1. PtCl2(CO)2 + CH3SH → Pt(CH3S)Cl(CO)2 + HCl (gas-phase protonolysis): ωB97X-D3(BJ) Pt-Cl distance (reacting bond in the first reactant) 2.28 Å, Pt-Cl Mayer bond order (reacting bond in the first reactant) 0.81, Hirshfeld charge on the Pt in the first reactant 0.33 e, H-S distance (reacting bond in the second reactant) 1.34 Å, H-S Mayer bond order (reacting bond in the second reactant) 0.98
2. ligand exchange Pt(acac)2 + BCl3 → Pt(acac)Cl + BCl2OC(CH3)(CHC(CH3)(O)) in the gas phase, acac: acetylacetonate: ωB97X-D3(BJ) Pt-Cl distance (new bond in the first product) 2.22 Å, Pt-Cl Mayer bond order (new bond in the first product) 0.96, Hirshfeld charge on the Pt in the first product 0.23 e, B-O distance (new bond in the second product) 1.50 Å, B-O Mayer bond order (new bond in the second product) 1.82, Hirshfeld charge on the B in the second product 0.14 e